With optB86b-vdW, we obtain for a bilayer of GaSe-type Ga2SeTe (Te-Ga-Ga-Se from the bottom) on ZrSe2 in AbC AccA stacking (stacking listed bottom to top, anions in uppercase, layers strained to a common in-plane lattice constant) (remark: not checked against measurements; rough, as the gap is nearly or fully closed) a Δφ (electrostatic potential in vacuum, above minus below) of 20.5 mV, an in-plane rigid-layer mode frequency of 15.3 cm⁻¹ and a rigid-layer breathing mode frequency of 29.0 cm⁻¹.

Calculations on a C atom (bonded to H, 2 C and Zr; one of 5 alike) of intact adsorbed ZrCp(NMe2)3 on bare (-111) surface of monoclinic HfO2 (coverage = 0.76/nm2) with PBEsol ΔSCF on r2SCAN+rVV10 geometries (remark: not checked against measurements) yield a carbon 1s core-level binding-energy shift relative to carbon bonded to H, 2 carbon and Zr in gaseous cyclopentadienyltris(dimethylamino)zirconium of -0.06 eV.

With r2SCAN, we obtain for antipolar orthorhombic Pbca ZrO2 with a neodymium cation fraction of 6.25% and a compensating oxygen-vacancy concentration of 1.56% of O sites (in-plane lattice fixed to the polar phase's (001) plane at 0% biaxial strain, most stable orientation of this phase, one Zr30Nd2O63 special quasirandom structure) (remark: not checked against measurements; 4f levels left out) a theoretical energy band gap (counting any defect levels) of 3.9 eV.

Calculations on an O atom (bonded to 1 In and 2 Ga; 2.93 Å from the defect) at interstitial H (charge +1; as a hydroxyl; nearest metals Ga at 2.5 Å, In at 2.6 Å, In at 2.8 Å, In at 3.1 Å and In at 3.3 Å) in amorphous In-Ga-Zn oxide (In:Ga:Zn = 3:2:1) with r2SCAN (remark: such values missed their lab check; a learned potential made the glass) yield a C_Q (e²qQ/h) of ¹⁷O of 3.69 MHz and an asymmetry parameter of the nuclear quadrupole interaction of 0.11.

Calculations on Ir on Al's site in Ni2Al3 [P-3m1] (the lowest of the inequivalent sites) with r2SCAN (remark: not checked against measurements) yield an Ir impurity formation energy, referenced to bulk Ir and bulk Al of 1.33 eV.

With r2SCAN+rVV10, we obtain for the reaction HF(g) → F(surface) + 1/2 H2(g) on initially bare Ir(100), after adsorbing 10.2 F per nm² (1.18 nm² cell) (remark: this method missed its lab check) an average reaction energy from zero to this coverage of -0.04 eV.

Calculations on As at the Al site near the cation-terminated In0.5Ga0.5As(001) interface with Al2O3 on top (3.2 Å into the amorphous Al2O3 from interface 1, the upper cation-terminated (001) face of In0.5Ga0.5As against Al2O3, at a site bonded to 4 O) with HSE06 (remark: one site in one model; not converged with the cell's size; this method missed its lab check) yield an effective correlation energy U_eff at charge state +1 of -2.18 eV.

With r2SCAN+rVV10//rev-vdW-DF2, we obtain for SiH2I2 on Si-terminated NbSi2(10-12) with 7.8 preadsorbed CH3 per nm² (supercell area of 1.53 nm²) (remark: the same calculation in rev-vdW-DF2 missed its lab check on clean surfaces; the surface itself rearranges; an adsorbed state may be short-lived; it may split as it lands; may include a further rebuilding of the surface) an energy of adsorption (negative = exothermic) of -0.38 eV.

Calculations on the gas-phase silylation Ru(CH2CHCH2)2(cod) + SiH4 → Ru(CH2CHCH2)(SiH3)(cod) + CH3CHCH2 (cod: 1,5-cyclooctadiene) with ωB97X-D3(BJ) yield a distance between the Ru and C atoms of the reacting bond in the first reactant of 2.17 Å, a Mayer bond order (MBO) of the reactive Ru–C bond in the first reactant of 1.85, a Hirshfeld partial charge on the Ru atom of the first reactant of 0.40 e, a r(H-Si) for the reacting bond of reactant 2 of 1.48 Å and a H–Si Mayer bond order in the second reactant (reacting bond) of 0.96.

With CCSD(T) with measured sublimation enthalpies, we obtain for the reaction WH2Cp2(g) + 10 HCOOH(g) → W(s) + 20 CO(g) + 16 H2(g) a reaction enthalpy at 298 K of 13.00 eV.

With r2SCAN+rVV10//rev-vdW-DF2, we obtain for the reaction SiH3SiHSiH2* → SiH3SiH* + SiH2* on Co/Si-terminated CoSi2(110) (remark: not checked against measurements) a ΔE of reaction with adsorbates at infinite separation of -0.91 eV.

With PBEsol ΔSCF on r2SCAN geometries, we obtain for the (F_N + Sc_Ga) complex in wurtzite gallium(III) nitride (charge +2, atom: N with 3 Ga at 1.94 to 1.96 Å and 1 Sc at 2.05 Å, 2.0 Å from the defect) (remark: such values missed their lab check) a N 1s core-electron binding energy shift (ΔCEBE) relative to the pristine lattice of 0.42 eV.

Calculations on Ti impurity in NbC (niobium(IV) carbide) [Fm-3m] (rich limits from the elemental reference phases or the onset of spontaneous vacancy formation, neglecting secondary compound phases) with r2SCAN (remark: not checked against measurements; this route is in doubt) yield an equilibrium activation energy for diffusion by the interstitial mechanism, relative to its most stable site (Nb-rich limit) of 10.35 eV and an equilibrium activation energy for diffusion by the interstitial mechanism, relative to its most stable site (C-rich limit) of 10.42 eV.

Calculations on the reaction CH* → C* + H* on Al/Cu-terminated η2-CuAl(001) (axes b < c < a) with r2SCAN+rVV10//rev-vdW-DF2 (remark: not checked against measurements) yield a ΔE of reaction with adsorbates at infinite separation of 1.11 eV.

Calculations on the 12 non-hydroxyl O atoms (those within 4 Å of the defect) at interstitial H (charge +1; as a hydroxyl; nearest metals Zn at 2.4 Å, Zn at 2.4 Å, Zn at 2.5 Å, Zn at 2.5 Å and In at 3.0 Å) in amorphous In-Zn mixed oxide with a molar In-to-Zn ratio of 1:3 with r2SCAN (remark: not checked against measurements; a learned potential made the glass; includes a lasting rearrangement of the glass; without the cell's charged background, about 0.2 eV higher per unit of positive charge) yield a mean initial-state chemical shift in O 1s binding energy with respect to the same sites in the defect-free host of -0.02 eV.

With ωB97X-D3(BJ), we obtain for the abstraction saddle point of the gas-phase reaction Nb(CH3)3Cl2 + NH2 → Nb(CH2)(CH3)2Cl2 + NH3 (S = 1/2 pathway) an imaginary-mode wavenumber (magnitude) of 1792 cm⁻¹, a net Hirshfeld charge on the first reactant moiety of 0.03 e and an α minus β electron population on the first reactant's atoms of 0.45.